At the LDA level, CsCuTe (space group P-6m2) shows a ΔH_f of -0.57 eV atom⁻¹.
At the r2SCAN level, CdAg2GeSeSTe2 (space group #8) shows a ΔH_f of -0.28 eV atom⁻¹.
According to MACE-MPA-0 (machine-learned potential), CuPtCo (space group #129) has a ΔH_f of -0.09 eV atom⁻¹.
According to rVV10, ordered Hf0.5Ti0.5Se3 (space group #6) has a ΔH_f of -0.86 eV atom⁻¹.
At the HSE06 level, Ba4GeP (space group #123) shows a ΔH_f of -0.74 eV atom⁻¹.
At the r2SCAN level, GaMgNiRu (space group #216) shows a ΔH_f of -0.26 eV atom⁻¹.
At the SevenNet-0+D3(BJ) (machine-learned potential) level, AlRbSbH (space group #156) shows a ΔH_f of -0.39 eV atom⁻¹.
According to SevenNet-0 (machine-learned potential), Al5Ni4Ta2Ge (space group #139) has a ΔH_f of -0.49 eV atom⁻¹.